Simulation summary

| Compound | Space group | System | Theory | Remark | Result | expt. |
|---|---|---|---|---|---|---|
| MoHgMgO₄ | F-43m | - | HSE06 | - | calculated band-gap energy 4.3 eV | - |
| GaFeNaF₆ | P4₂nm | - | r2SCAN | - | density 4.02 g/cm^3; energy relative to competing phases 8 meV per atom; cohesive energy 4.31 eV per atom | - |
| LiCN | R3m | - | r2SCAN | - | density 1.48 g/cm^3; cohesive energy 4.94 eV per atom | LiCN (Pnma): density 1.075 g/cm³ (298 K) |
| V₂ZnO₄ | I4₁/a | - | r2SCAN+U | - | ΔHf -2.3 eV per atom | - |
| CoH₃AsO₆ | P2₁ | - | r2SCAN+rVV10 | - | average volume per atom 8 Å³ per atom | - |
| LiNi2Be8B | R3m | - | r2SCAN | - | ΔHf -0.2 eV per atom | - |
| PbS₂O₇ (lead pyrosulfate) | C2 | - | r2SCANh | - | calculated direct gap Eg^dir 6.29 eV; calculated electronic band gap Eg with SOC included 5.50 eV; density 3.96 g/cm^3 | - |
| CdCN₂ (cadmium cyanamide) | R-3m | - | r2SCAN | - | density 4.79 g/cm^3; energy relative to competing phases -13 meV per atom; cohesive energy 4.59 eV per atom | - |
| LiGaS₂ (lithium gallium sulfide) | I-42d | - | an optimally tuned hybrid (PBE-based) | - | tuned percentage of short-range HF exchange 32.8 %; spread of the Wannier function used for tuning 1.85 Å² | - |
| BrF₃ (bromine trifluoride) | Cmc2₁ | - | r2SCAN | - | ΔHf -0.9 eV per atom | - |
| AgMnF4 | P21/c | - | PBE | - | site magnetic moment (max.) 3.20 μ_B; magnetic polarization J 0.53 T; E(lowest non-FM order) − E(FM) 1 meV per magnetic atom | - |
| V2CoB6 | P6/mmm | - | r2SCAN | - | density 5.51 g/cm^3; energy relative to competing phases 76 meV per atom; cohesive energy 6.21 eV per atom; electronic DOS g(EF) 0.23 per eV per atom | - |
| inverse spinel NFO | Imma | transition: Curie | r2SCAN linear response | - | spin stiffness D from linear-response theory 1423 meV Å² | - |
| PdCuSn | Pnma | - | r2SCAN | - | ΔHf -0.2 eV per atom | - |
| ZnHfO3 | R3c | - | HSE06 | - | calculated direct gap Eg^dir 5.34 eV; density 8.36 g/cm^3; energy relative to competing phases 73 meV per atom | - |
| K₂SO₄ (potassium sulphate) | Fd-3m | - | HSE06 | - | calculated direct gap Eg^dir 5.58 eV | - |
| Al₄Au₃ | I4/mmm | - | r2SCAN | - | density 9.56 g/cm^3; energy relative to competing phases 73 meV per atom; cohesive energy 3.88 eV per atom; electronic DOS g(EF) 0.26 per eV per atom | - |
| Ni₁₂U₂P₇ | P-6 | - | r2SCAN | the magnetic order is undecided | total magnetic moment per atom 0.0 μB/atom | - |
| Li4Cu2Ga13 | R3m | - | r2SCAN | - | total magnetic moment per atom 0.0 μB/atom | - |
| CaSnGeF6 | Pmn21 | - | PBE | - | density 2.95 g/cm^3; energy relative to competing phases 11 meV per atom; cohesive energy 4.51 eV per atom | - |
| Ta₆ZrB₄C₅ | R-3m | - | r2SCAN | - | average volume per atom 11 Å³ per atom | - |
| Bi₃PbRb₃ | Cm | - | r2SCAN | - | density 5.75 g/cm^3; energy relative to competing phases 18 meV per atom; cohesive energy 2.13 eV per atom; electronic DOS g(EF) 0.05 per eV per atom | - |
| 3R-ScAgO₂ | - | - | r2SCAN | - | density 5.57 g/cm^3; energy relative to competing phases -32 meV per atom; cohesive energy 5.64 eV per atom | - |
| NbCuK₂Se₄ | Fddd | - | an optimally tuned hybrid with spin-orbit coupling | - | calculated band-gap energy 3.0 eV | - |